Calculations on VNbO4 (Pmma) (opposite spins on successive (010) layers) with r2SCAN+rVV10 yield a largest atomic spin magnetic moment of 1.324 Bohr magnetons.